Calculated properties

compound  case  functional  remark  result
Ru(0001) (clean)  band of the symmetric Ru-C stretch of CH3 bonded to three Ru (one mode per cell) at the reacting site after the step NMe2* → NMe* + CH3* (earlier: NMe2 is adsorbed alone), 1.0 nm² cell  DFT (PBEsol)  not checked against measurements; the product may have lower forms  IR band intensity per simulation cell (electric field along the surface normal) 0.1 km/mol
OH-terminated α-cristobalite SiO2(101) with 4.9 single Si-OH groups per nm²  band of the antisymmetric C-H stretch of CH3 bonded to C (4 modes per cell) at the reacting site after the step O-H* + Hf(MeCp)2Me(OMe) → O-Hf(MeCp)2Me* + MeOH, 1.6 nm² cell  DFT (PBEsol)  not checked against measurements; the product may have lower forms  IR band intensity per simulation cell (electric field along the surface normal) 5.8 km/mol
amorphous InGaZnO4 slab bearing 6.9 OH per square nanometer of surface  band of the bend of OH bonded to Ga and In (mixed with the Al-O stretch of O bonded to Al and two Zn; the 3rd highest in wavenumber of 3 such; one mode per cell) at the reacting site after the step O-H* + O-AlCl2* → (O)2AlCl* + HCl (earlier: AlCl3 monomer binds at O-H and loses Cl as HCl), 1.2 nm² cell  DFT (PBEsol)  not checked against measurements; one small patch, and a learned potential made the glass; other bonds also changed, which the equation doesn't show; the product may have lower forms; rough, from few k-points  sum of the two in-plane components of the infrared intensity per cell 200 km/mol
β-Si3N4(0001) with 6.0 NH2 and 6.0 NH per nm²  band of the Si-N stretch of NH2 bonded to Si (mixed with the motion of the slab's own bonds; one mode per cell) at the reacting site before the step N-H* + SiHCl3 → N-SiHCl2* + HCl, 1.5 nm² cell  rev-vdW-DF2  not checked against measurements  IR band intensity per simulation cell (electric field along the surface normal) 17 km/mol